Simulation summary

Compound & Space group & Case & Method & Mean a-axis lattice parameter in terms of the host cell [Å] \\
\hline
W (tungsten) & Im-3m, cubic & ordered alloy formed by replacing 1 out of every 16 W atoms with Ga, neutral W15Ga supercell, space group Pm-3m & DFT-r2SCAN & 3.161 \\